Cs$_{2}$KOsO$_{6}$ [P-42$_{1}$m, no. 113] was studied in DFT-r2SCAN (remark: the magnetic order is undecided), where its largest atomic moment equals 0.79 μB and its magnetisation equals 0.06 T.
Within DFT-r2SCAN, alpha-Sr$_{2}$CrO$_{4}$ is found to have a net moment of 0.00 μB/atom.
Within r²SCAN+DMFT at 600 K with a fixed double counting, paramagnetic, Mg$_{8}$NiIn$_{2}$ [Immm, no. 71] is found to have a paramagnet's gap by DMFT of 0.0 eV, a mass enhancement by DMFT of 1.02, an electronic heat capacity coefficient γ by DMFT, per formula unit of 10.5 mJ/(mol K²), a largest instantaneous local moment along one axis by DMFT of 0.80 μB and a paramagnet's largest lasting local moment along one axis by DMFT of 0.01 μB.
Within DFT-HSE06, Na$_{5}$Cd$_{2}$InZr$_{2}$O$_{10}$ [C2/m, no. 12] is found to have an energy of formation of -2.11 eV/atom.
Within DFT-r2SCAN, K4(S2)(CO3) [P-6m2] is found to have a shear modulus of 11 GPa and a Young's modulus of 28 GPa.
YNiSn [Pnma] was studied in DFT-r2SCAN, where its shear modulus equals 48 GPa and its Young's modulus equals 123 GPa.
NiRh2Sb3 [P63/mcm] was studied in r²SCAN+rVV10, where its energy of formation equals -0.41 eV/atom.
BaLaSbO$_{5}$ [Pnma, no. 62] was studied in DFT-r2SCAN, where its energy of formation equals -2.74 eV/atom.
Within DFT-HSE06, Zr$_{2}$P$_{4}$O$_{11}$F$_{6}$ [P2$_{1}$/m, no. 11] is found to have a calculated least direct gap of 6.13 eV.
ScGa$_{3}$N$_{4}$ [Pmn2$_{1}$, no. 31] was studied in DFT-r2SCAN, where its net moment equals 0.00 μB/atom.
Na$_{2}$W$_{4}$O$_{13}$ [P-1, no. 2] was studied in DFT-r2SCAN, where its volume equals 13.2 Å³/atom.
Fe$_{2}$WO$_{6}$ [R3m, no. 160] was studied in DFT-r2SCAN, where its density equals 5.31 g/cm³, its energy above competing phases equals 137 meV/atom and its cohesive energy equals 5.64 eV/atom.